With rev-vdW-DF2, we obtain for an ordered monolayer of C6H6O (R-OH → RO* + H*, R = phenyl, H* on a surface anion) on uncoated rutile-phase SnO$_2$(110) (2.33 molecules per nm², 1 per cell) (remark: this kind of calculation missed its lab check; sensitive to the slab's thickness; such changes were mostly too negative) a ΔWF upon coating (vacuum-level offset, band bending not included) of -1.38 eV.

Calculations on an ordered monolayer of the thiol C2H6S (R-SH → RS* + H*, R = ethyl, H* on a surface anion) on wurtzite ZnO, clean (10$\bar{1}$0) surface (2.98 molecules per nm², 1 per cell) with BEEF-vdW on rev-vdW-DF2 geometries (remark: this kind of calculation missed its lab check; such changes were mostly too negative) yield a ΔWF upon coating (vacuum-level offset, band bending not included) of -1.02 eV.

With optB88-vdW on rev-vdW-DF2 geometries, we obtain for an ordered monolayer of the amine C10H6F17N (R-NH2 → RNH2*, R = 1H,1H,2H,2H-perfluorodecyl) on bare Ta(110) substrate (3.72 molecules per nm², 2 per cell) (remark: this kind of calculation missed its lab check; such changes were mostly too negative; noisy by about 0.05 eV) a ΔΦ of -1.24 eV.

Calculations on an ordered monolayer of the phosphonic acid C11H23O3P (R-PO(OH)2 → RPO3H* + H*, R = undec-10-enyl, H* on a surface anion) on uncoated rutile-phase TiO$_2$(110) (5.23 molecules per nm², 2 per cell) with optB88-vdW on rev-vdW-DF2 geometries (remark: this kind of calculation missed its lab check; sensitive to the slab's thickness; such changes were mostly too negative; not every molecule is bonded to the surface; protons moved, so the layer isn't quite the equation's product) yield a ΔWF upon coating (vacuum-level offset, band bending not included) of -1.16 eV.

Calculations on an ordered monolayer of the sulfonic acid C18H38O3S (R-SO3H → RSO3* + ½ H2, R = octadecyl) on uncoated RuAl(110) substrate (3.19 molecules per nm², 2 per cell) with rev-vdW-DF2 (remark: this kind of calculation missed its lab check; r2SCAN+rVV10's magnetism here may be an artefact; such changes were mostly too negative) yield a ΔΦ of -0.96 eV.